Simulation summary

w-AlN, Al-site Hf adjacent to Al-site Li (Hf_Al–Li_Al), lowest formation energy configuration for each q / DD-r2SCAN (remark: not checked against measurements) / relaxation volume in charge state -1 with the Fermi level at the valence band maximum 9.7 Å^3 / relaxation volume (charge state -1, electron reservoir at the CBM) 2.7 Å^3 / biaxial strain coefficient of the formation energy ((001) plane, tensile strain positive) in charge state -1, Fermi energy at the valence-band maximum -456 meV/% / dE_f/dε for uniaxial stress ∥ [100] (ε > 0 in tension, q = -1, E_F = E_VBM, min. over orientations) -175 meV/% / max ∂E_form/∂ε for [100] uniaxial stress, tension positive, maximum taken over orientations, charge state q = -1, ε_F = VBM -156 meV/%
cubic In2O3, In-site Mg adjacent to O-site N (Mg_In–N_O), lowest formation energy configuration for each q / r²SCAN (remark: the pair may not be bound; not checked against measurements) / relaxation volume in charge state -1 with the Fermi level at the valence band maximum -1.3 Å^3 / relaxation volume (charge state -1, electron reservoir at the CBM) -6.7 Å^3
diamond-cubic Ge in Fd-3m, Al on Ge's site next to a vacancy of Ge, in its lowest form at each charge / r²SCAN / relaxation volume in charge state -3 with the Fermi level at the valence band maximum -25.3 Å^3 / relaxation volume (charge state -3, electron reservoir at the CBM) -47.7 Å^3 / biaxial strain coefficient of the formation energy ((001) plane, tensile strain positive) in charge state -3, Fermi energy at the valence-band maximum 148 meV/% / dE_f/dε for uniaxial stress ∥ [110] (ε > 0 in tension, q = -3, E_F = E_VBM, min. over orientations) -2 meV/% / max ∂E_form/∂ε for [110] uniaxial stress, tension positive, maximum taken over orientations, charge state q = -3, ε_F = VBM 147 meV/%
theta-Al2O3, N in an interstitial position (N_i), lowest-energy state along the hop path / GGA-PBEsol (remark: a rival form or path lies close; not checked against measurements) / relaxation volume in charge state -3 with the Fermi level at the valence band maximum 14.8 Å^3 / relaxation volume (charge state -3, electron reservoir at the CBM) -6.7 Å^3
HfSiO4 in I41/amd, Si on Hf's site next to a vacancy of Hf, in its lowest form at each charge / r²SCAN (remark: not checked against measurements) / V_rel (q = 0) 4.1 Å^3
4H-SiC in P63mc, Be on Si's site next to interstitial H, in its lowest form at each charge / r²SCAN (remark: not checked against measurements) / relaxation volume in charge state -1 with the Fermi level at the valence band maximum 2.8 Å^3 / relaxation volume (charge state -1, electron reservoir at the CBM) 2.4 Å^3 / biaxial strain coefficient of the formation energy ((001) plane, tensile strain positive) in charge state -1, Fermi energy at the valence-band maximum 38 meV/% / strain derivative of the defect formation energy under uniaxial tension along [100], charge state -1, Fermi level at the VBM 15 meV/%
anatase TiO2 in I41/amd, Ru in an interstitial position (Ru_i), lowest-energy state along the hop path / HSE (remark: not checked against measurements) / relaxation volume in charge state +2 with the Fermi level at the valence band maximum 11.3 Å^3 / relaxation volume (charge state +2, electron reservoir at the CBM) 10.8 Å^3
cubic Sc2O3 in Ia-3, Sn on Sc's site next to a vacancy of Sc, in the lowest form on its migration path / HSE (remark: a rival form or path lies close; not checked against measurements) / relaxation volume in charge state -2 with the Fermi level at the valence band maximum 8.3 Å^3 / relaxation volume (charge state -2, electron reservoir at the CBM) 5.7 Å^3
HfZrO4 in Pc, Al on Zr's site next to F on O's site, an ordered alloy, in its lowest form at each charge / r²SCAN (remark: not checked against measurements) / relaxation volume in charge state -1 with the Fermi level at the valence band maximum -0.2 Å^3 / relaxation volume (charge state -1, electron reservoir at the CBM) -2.2 Å^3
monoclinic HfO2 in P21/c, Hf-site Sn adjacent to N in an interstitial position (Sn_Hf–N_i), lowest formation energy configuration for each q / HSE (remark: not checked against measurements) / V_rel (q = 0) 2.5 Å^3
cubic Y2O3, Ta in an interstitial position (Ta_i), lowest-energy state along the hop path / HSE (remark: not checked against measurements) / relaxation volume in charge state +2 with the Fermi level at the valence band maximum 13.1 Å^3 / relaxation volume (charge state +2, electron reservoir at the CBM) 22.4 Å^3
wurtzite GaN in P63mc, Mn on Ga's site next to P on N's site, in its lowest form at each charge / HSE (remark: not checked against measurements) / relaxation volume in charge state +1 with the Fermi level at the valence band maximum 12.7 Å^3 / relaxation volume (charge state +1, electron reservoir at the CBM) 18.8 Å^3 / biaxial strain coefficient of the formation energy ((001) plane, tensile strain positive) in charge state +1, Fermi energy at the valence-band maximum -331 meV/% / dE_f/dε for uniaxial stress ∥ [100] (ε > 0 in tension, q = +1, E_F = E_VBM, min. over orientations) -158 meV/% / max ∂E_form/∂ε for [100] uniaxial stress, tension positive, maximum taken over orientations, charge state q = +1, ε_F = VBM -89 meV/%
zincblende InP in F-43m, In-site Be adjacent to a P-on-In antisite defect (Be_In–P_In), lowest formation energy configuration for each q / HSE / V_rel (q = 0) -36.5 Å^3 / min. slope of formation energy vs. (001) biaxial tensile strain across orientational variants of the defect, charge 0 141 meV/% / biaxial strain coefficient of the defect formation energy ((001) plane, tensile positive), highest value over all orientations, charge state 0 150 meV/% / strain derivative of the defect formation energy for uniaxial stress along [110] (tensile strain positive), charge state 0, minimum over defect orientations 34 meV/% / strain derivative of the defect formation energy for uniaxial stress along [110] (tensile strain positive), charge state 0, maximum over defect orientations 105 meV/%
wurtzite BeO in P63mc, Cl on O's site next to a vacancy of O, in the lowest form on its migration path / GGA-PBEsol (remark: the pair may not be bound; a rival form or path lies close; not checked against measurements) / relaxation volume in charge state +3 with the Fermi level at the valence band maximum 18.5 Å^3 / relaxation volume (charge state +3, electron reservoir at the CBM) 41.6 Å^3
α-quartz SiO2 in P3221, Si-site Ge adjacent to Li in an interstitial position (Ge_Si–Li_i), lowest formation energy configuration for each q / DD-r2SCAN (remark: not checked against measurements) / relaxation volume in charge state -1 with the Fermi level at the valence band maximum 37.8 Å^3 / relaxation volume (charge state -1, electron reservoir at the CBM) 17.1 Å^3 / biaxial strain coefficient of the formation energy ((001) plane, tensile strain positive) in charge state -1, Fermi energy at the valence-band maximum -186 meV/% / dE_f/dε for uniaxial stress ∥ [100] (ε > 0 in tension, q = -1, E_F = E_VBM, min. over orientations) -107 meV/% / max ∂E_form/∂ε for [100] uniaxial stress, tension positive, maximum taken over orientations, charge state q = -1, ε_F = VBM -27 meV/%
Pd2Si in P-62m, interstitial He diffusion, at the top of the highest barrier on the 3D diffusion pathway, 4 Pd and 1 Si neighboring He / r²SCAN (remark: rough, from a coarse k-mesh) / relaxation volume ΔV_rel 14.7 Å^3